Relaxed structures from a DFT study of NbAl3 (I4/mmm); D022 structure, in biaxial tension in (100)

They can include metastable forms, forms that only their symmetry keeps from distorting, and reference structures, such as a clean host or a free molecule. Many lattices were held, and may come from another functional.

The crystal (NbAl3), relaxed in r2SCAN with its biaxial tensile strain held at 0.8% and its other strains free:
{"group": "Immm", "cell": {"a": 3.815, "b": 3.863, "c": 8.641}, "sites": [["Al", "2c", 0, 0, 0.5], ["Al", "4j", 0, 0.5, 0.2502], ["Nb", "2a", 0, 0, 0]]}

The crystal (NbAl3), relaxed in r2SCAN with its biaxial tensile strain held at 2% and its other strains free:
{"group": "Immm", "cell": {"a": 3.788, "b": 3.909, "c": 8.743}, "sites": [["Al", "2c", 0, 0, 0.5], ["Al", "4j", 0, 0.5, 0.2505], ["Nb", "2a", 0, 0, 0]]}

The crystal (NbAl3), relaxed in r2SCAN with its biaxial tensile strain held at 4% and its other strains free:
{"group": "Immm", "cell": {"a": 3.744, "b": 3.985, "c": 8.915}, "sites": [["Al", "2c", 0, 0, 0.5], ["Al", "4j", 0, 0.5, 0.2513], ["Nb", "2a", 0, 0, 0]]}

The crystal (NbAl3), relaxed in r2SCAN with its biaxial tensile strain held at 6% and its other strains free:
{"group": "Immm", "cell": {"a": 3.699, "b": 4.062, "c": 9.086}, "sites": [["Al", "2c", 0, 0, 0.5], ["Al", "4j", 0, 0.5, 0.2526], ["Nb", "2a", 0, 0, 0]]}

The crystal (NbAl3), relaxed in r2SCAN with its biaxial tensile strain held at 8% and its other strains free:
{"group": "Immm", "cell": {"a": 3.646, "b": 4.139, "c": 9.258}, "sites": [["Al", "2c", 0, 0, 0.5], ["Al", "4j", 0, 0.5, 0.2543], ["Nb", "2a", 0, 0, 0]]}

The crystal (NbAl3), relaxed in r2SCAN with its biaxial tensile strain held at 10% and its other strains free:
{"group": "Immm", "cell": {"a": 3.586, "b": 4.215, "c": 9.429}, "sites": [["Al", "2c", 0, 0, 0.5], ["Al", "4j", 0, 0.5, 0.2565], ["Nb", "2a", 0, 0, 0]]}

The crystal (NbAl3), relaxed in r2SCAN with its biaxial tensile strain held at 12% and its other strains free:
{"group": "Immm", "cell": {"a": 3.496, "b": 4.292, "c": 9.601}, "sites": [["Al", "2c", 0, 0, 0.5], ["Al", "4j", 0, 0.5, 0.2582], ["Nb", "2a", 0, 0, 0]]}

The crystal (NbAl3), relaxed in r2SCAN with its biaxial tensile strain held at 14% and its other strains free:
{"group": "Immm", "cell": {"a": 3.151, "b": 4.369, "c": 9.772}, "sites": [["Al", "2c", 0, 0, 0.5], ["Al", "4j", 0, 0.5, 0.254], ["Nb", "2a", 0, 0, 0]]}

The crystal (NbAl3), relaxed in r2SCAN with its biaxial tensile strain held at 11% and its other strains free:
{"group": "Immm", "cell": {"a": 3.548, "b": 4.254, "c": 9.515}, "sites": [["Al", "2c", 0, 0, 0.5], ["Al", "4j", 0, 0.5, 0.2575], ["Nb", "2a", 0, 0, 0]]}

The crystal (NbAl3), relaxed in PBEsol with its biaxial tensile strain held at 0.8% and its other strains free:
{"group": "Immm", "cell": {"a": 3.807, "b": 3.856, "c": 8.64}, "sites": [["Al", "2c", 0, 0, 0.5], ["Al", "4j", 0, 0.5, 0.2502], ["Nb", "2a", 0, 0, 0]]}

The crystal (NbAl3), relaxed in PBEsol with its biaxial tensile strain held at 2% and its other strains free:
{"group": "Immm", "cell": {"a": 3.78, "b": 3.902, "c": 8.742}, "sites": [["Al", "2c", 0, 0, 0.5], ["Al", "4j", 0, 0.5, 0.2506], ["Nb", "2a", 0, 0, 0]]}

The crystal (NbAl3), relaxed in PBEsol with its biaxial tensile strain held at 4% and its other strains free:
{"group": "Immm", "cell": {"a": 3.735, "b": 3.978, "c": 8.914}, "sites": [["Al", "2c", 0, 0, 0.5], ["Al", "4j", 0, 0.5, 0.2515], ["Nb", "2a", 0, 0, 0]]}

The crystal (NbAl3), relaxed in PBEsol with its biaxial tensile strain held at 6% and its other strains free:
{"group": "Immm", "cell": {"a": 3.686, "b": 4.055, "c": 9.085}, "sites": [["Al", "2c", 0, 0, 0.5], ["Al", "4j", 0, 0.5, 0.2531], ["Nb", "2a", 0, 0, 0]]}

The crystal (NbAl3), relaxed in PBEsol with its biaxial tensile strain held at 8% and its other strains free:
{"group": "Immm", "cell": {"a": 3.631, "b": 4.131, "c": 9.257}, "sites": [["Al", "2c", 0, 0, 0.5], ["Al", "4j", 0, 0.5, 0.2551], ["Nb", "2a", 0, 0, 0]]}

The crystal (NbAl3), relaxed in PBEsol with its biaxial tensile strain held at 10% and its other strains free:
{"group": "Immm", "cell": {"a": 3.565, "b": 4.208, "c": 9.428}, "sites": [["Al", "2c", 0, 0, 0.5], ["Al", "4j", 0, 0.5, 0.2575], ["Nb", "2a", 0, 0, 0]]}

The crystal (NbAl3), relaxed in PBEsol with its biaxial tensile strain held at 12% and its other strains free:
{"group": "Immm", "cell": {"a": 3.455, "b": 4.284, "c": 9.6}, "sites": [["Al", "2c", 0, 0, 0.5], ["Al", "4j", 0, 0.5, 0.2592], ["Nb", "2a", 0, 0, 0]]}

The crystal (NbAl3), relaxed in PBEsol with its biaxial tensile strain held at 11.5% and its other strains free:
{"group": "Immm", "cell": {"a": 3.494, "b": 4.265, "c": 9.557}, "sites": [["Al", "2c", 0, 0, 0.5], ["Al", "4j", 0, 0.5, 0.259], ["Nb", "2a", 0, 0, 0]]}

The crystal (NbAl3), relaxed in PBEsol with its biaxial tensile strain held at 11% and its other strains free:
{"group": "Immm", "cell": {"a": 3.521, "b": 4.246, "c": 9.514}, "sites": [["Al", "2c", 0, 0, 0.5], ["Al", "4j", 0, 0.5, 0.2586], ["Nb", "2a", 0, 0, 0]]}

The crystal (NbAl3), relaxed in RPBE with its biaxial tensile strain held at 0.8% and its other strains free:
{"group": "Immm", "cell": {"a": 3.857, "b": 3.905, "c": 8.749}, "sites": [["Al", "2c", 0, 0, 0.5], ["Al", "4j", 0, 0.5, 0.2502], ["Nb", "2a", 0, 0, 0]]}

The crystal (NbAl3), relaxed in RPBE with its biaxial tensile strain held at 2% and its other strains free:
{"group": "Immm", "cell": {"a": 3.83, "b": 3.952, "c": 8.853}, "sites": [["Al", "2c", 0, 0, 0.5], ["Al", "4j", 0, 0.5, 0.2505], ["Nb", "2a", 0, 0, 0]]}

The crystal (NbAl3), relaxed in RPBE with its biaxial tensile strain held at 4% and its other strains free:
{"group": "Immm", "cell": {"a": 3.785, "b": 4.029, "c": 9.027}, "sites": [["Al", "2c", 0, 0, 0.5], ["Al", "4j", 0, 0.5, 0.2515], ["Nb", "2a", 0, 0, 0]]}

The crystal (NbAl3), relaxed in RPBE with its biaxial tensile strain held at 6% and its other strains free:
{"group": "Immm", "cell": {"a": 3.737, "b": 4.107, "c": 9.2}, "sites": [["Al", "2c", 0, 0, 0.5], ["Al", "4j", 0, 0.5, 0.253], ["Nb", "2a", 0, 0, 0]]}

The crystal (NbAl3), relaxed in RPBE with its biaxial tensile strain held at 8% and its other strains free:
{"group": "Immm", "cell": {"a": 3.683, "b": 4.184, "c": 9.374}, "sites": [["Al", "2c", 0, 0, 0.5], ["Al", "4j", 0, 0.5, 0.2549], ["Nb", "2a", 0, 0, 0]]}

The crystal (NbAl3), relaxed in RPBE with its biaxial tensile strain held at 10% and its other strains free:
{"group": "Immm", "cell": {"a": 3.62, "b": 4.262, "c": 9.548}, "sites": [["Al", "2c", 0, 0, 0.5], ["Al", "4j", 0, 0.5, 0.2573], ["Nb", "2a", 0, 0, 0]]}

The crystal (NbAl3), relaxed in RPBE with its biaxial tensile strain held at 12% and its other strains free:
{"group": "Immm", "cell": {"a": 3.515, "b": 4.339, "c": 9.721}, "sites": [["Al", "2c", 0, 0, 0.5], ["Al", "4j", 0, 0.5, 0.2595], ["Nb", "2a", 0, 0, 0]]}

The crystal (NbAl3), relaxed in RPBE with its biaxial tensile strain held at 11.5% and its other strains free:
{"group": "Immm", "cell": {"a": 3.549, "b": 4.32, "c": 9.678}, "sites": [["Al", "2c", 0, 0, 0.5], ["Al", "4j", 0, 0.5, 0.2589], ["Nb", "2a", 0, 0, 0]]}

The crystal (NbAl3), relaxed in RPBE with its biaxial tensile strain held at 11% and its other strains free:
{"group": "Immm", "cell": {"a": 3.578, "b": 4.301, "c": 9.634}, "sites": [["Al", "2c", 0, 0, 0.5], ["Al", "4j", 0, 0.5, 0.2584], ["Nb", "2a", 0, 0, 0]]}
